Calculated properties

Formula; Case; Theory; Remark; Result
loss of one Br atom from adsorbed SiBr3Cl to the surface, forming SiBr2Cl* and Br*, on Si-terminated WSi2(112) in the tetragonal phase; -; harmonic transition-state theory on RPBE//rev-vdW-DF2; the reactant is unbound in this method, so this means little; "decadic logarithm of the forward rate coefficient in s⁻¹ at 200 °C 6.6; decadic logarithm of the forward rate coefficient in s⁻¹ at 300 °C 7.6; decadic logarithm of the forward rate coefficient in s⁻¹ at 400 °C 8.4"
CNH2* → CNH* + H* on the Al-terminated θ-CuAl2(001) surface; -; harmonic transition-state theory on RPBE//rev-vdW-DF2; -; "decadic logarithm of the forward rate coefficient in s⁻¹ at 200 °C 0.7; decadic logarithm of the forward rate coefficient in s⁻¹ at 300 °C 2.9; decadic logarithm of the forward rate coefficient in s⁻¹ at 400 °C 4.4; log10 of the reverse rate constant in s⁻¹ at 300 °C, per site at unit coverages 3.1"
Al(CH3)2Cl* → Al(CH3)Cl* + CH3* on Al/Co-terminated CoAl(110); -; harmonic transition-state theory on optB88-vdW//rev-vdW-DF2; "the same calculation in rev-vdW-DF2 missed its lab check on barriers; it probably has a faster way to split"; "decadic logarithm of the forward rate coefficient in s⁻¹ at 200 °C 9.4; decadic logarithm of the forward rate coefficient in s⁻¹ at 300 °C 9.8; decadic logarithm of the forward rate coefficient in s⁻¹ at 400 °C 10.1; log10 of the reverse rate constant in s⁻¹ at 300 °C, per site at unit coverages 5.8; log10 of the probability of reaction per surface impingement from the gas at 300 °C 0.0"
the reaction Co(CH3N(CH3)CH2CHN(CH3)CH3)Cl2* → CoCl2* + CH3N(CH3)CH2CHN(CH3)CH3* on Si-terminated CoSi2(111); -; harmonic transition-state theory on r2SCAN+rVV10//rev-vdW-DF2; "the same calculation in rev-vdW-DF2 missed its lab check on barriers; a bond is so stretched that an adsorbate may be little more than its pieces; the barrier may be far too high, as the path may not begin at the reactant's lowest pose; no saddle was found on the path"; "decadic logarithm of the forward rate coefficient in s⁻¹ at 200 °C 4.0; decadic logarithm of the forward rate coefficient in s⁻¹ at 300 °C 5.7; decadic logarithm of the forward rate coefficient in s⁻¹ at 400 °C 6.9"
dissociation step CH2NH2(ad) → CH2(ad) + NH2(ad) on β-Mo2N(001) with mixed Mo/N termination; -; harmonic transition-state theory on r2SCAN+rVV10//rev-vdW-DF2; "the same calculation in rev-vdW-DF2 missed its lab check on barriers; the program warned about an electronic state"; "decadic logarithm of the forward rate coefficient in s⁻¹ at 200 °C 0.9; decadic logarithm of the forward rate coefficient in s⁻¹ at 300 °C 3.1; decadic logarithm of the forward rate coefficient in s⁻¹ at 400 °C 4.6; log10 of the reverse rate constant in s⁻¹ at 300 °C, per site at unit coverages -3.6"
reaction CH3NH2* → CH3NH* + H* on Si-terminated ZrSi2(021) (axes c < a < b); -; harmonic transition-state theory on optB88-vdW//rev-vdW-DF2; the same calculation in rev-vdW-DF2 missed its lab check on barriers; "decadic logarithm of the forward rate coefficient in s⁻¹ at 200 °C 6.1; decadic logarithm of the forward rate coefficient in s⁻¹ at 300 °C 7.3; decadic logarithm of the forward rate coefficient in s⁻¹ at 400 °C 8.1; log10 of the reverse rate constant in s⁻¹ at 300 °C, per site at unit coverages -3.0; log10 of the probability of reaction per surface impingement from the gas at 300 °C -0.7"
the reaction Al(CH3CH(CH2)CH3)3Cl* + ScCl2* → Al(CH3CH(CH2)CH3)2Cl* + Sc(CH3CH(CH2)CH3)Cl2* on Al/Sc-terminated Al3Sc(111); -; harmonic transition-state theory on r2SCAN+rVV10//rev-vdW-DF2; "the same calculation in rev-vdW-DF2 missed its lab check on barriers; the saddle is only one stage's, and another may be higher; DFT didn't follow the whole path"; "log10 of the forward rate coefficient in s⁻¹ per surface site at 200 °C, for unit coverages of the reactants 9.3; log10 of the forward rate coefficient in s⁻¹ per surface site at 300 °C, for unit coverages of the reactants 10.0; log10 of the forward rate coefficient in s⁻¹ per surface site at 400 °C, for unit coverages of the reactants 10.4; log10 of the reverse rate constant in s⁻¹ at 300 °C, per site at unit coverages 1.0"
CH3C(CH)CH3* → CH3C(C)CH3* + H* on Ni(111); -; harmonic transition-state theory on rev-vdW-DF2; this method missed its lab check on barriers; "decadic logarithm of the forward rate coefficient in s⁻¹ at 200 °C 11.3; decadic logarithm of the forward rate coefficient in s⁻¹ at 300 °C 11.7; decadic logarithm of the forward rate coefficient in s⁻¹ at 400 °C 12.0; log10 of the reverse rate constant in s⁻¹ at 300 °C, per site at unit coverages 7.1"
reaction Ru(C6H6)(chd)* → Ru(cyclo[CH2CHCHCHCHCH])(C6H6)* + H* on Ru(0001) precovered with 3.8 NH per nm²; 1.59 nm² cell, chd: 1,3-cyclohexadiene; harmonic transition-state theory on rev-vdW-DF2; "this method missed its lab check on clean surfaces' barriers; may be too fast, as any rise to the separated fragments isn't counted"; "decadic logarithm of the forward rate coefficient in s⁻¹ at 200 °C 1.1; decadic logarithm of the forward rate coefficient in s⁻¹ at 300 °C 3.1; decadic logarithm of the forward rate coefficient in s⁻¹ at 400 °C 4.6"
CH3N(C)CH3* → CH3N(C)CH2* + H* on W(110); -; harmonic transition-state theory on rev-vdW-DF2; this method missed its lab check on barriers; "decadic logarithm of the forward rate coefficient in s⁻¹ at 200 °C 6.8; decadic logarithm of the forward rate coefficient in s⁻¹ at 300 °C 7.8; decadic logarithm of the forward rate coefficient in s⁻¹ at 400 °C 8.5; log10 of the reverse rate constant in s⁻¹ at 300 °C, per site at unit coverages 4.1"
Rh–F bond cleavage in adsorbed RhF on Rh(111), leaving Rh* and F*; -; harmonic transition-state theory on rev-vdW-DF2; this method missed its lab check on barriers; "decadic logarithm of the forward rate coefficient in s⁻¹ at 200 °C 4.7; decadic logarithm of the forward rate coefficient in s⁻¹ at 300 °C 6.1; decadic logarithm of the forward rate coefficient in s⁻¹ at 400 °C 7.0; log10 of the reverse rate constant in s⁻¹ at 300 °C, per site at unit coverages 11.8"
the reaction N(CH3)2* + CH3OH* → HN(CH3)2* + CH3O* on Mo(321); -; harmonic transition-state theory on optB88-vdW//rev-vdW-DF2; the same calculation in rev-vdW-DF2 missed its lab check on barriers; "log10 of the forward rate coefficient in s⁻¹ per surface site at 200 °C, for unit coverages of the reactants 7.7; log10 of the forward rate coefficient in s⁻¹ per surface site at 300 °C, for unit coverages of the reactants 8.6; log10 of the forward rate coefficient in s⁻¹ per surface site at 400 °C, for unit coverages of the reactants 9.2; log10 of the reverse rate constant in s⁻¹ at 300 °C, per site at unit coverages 3.7"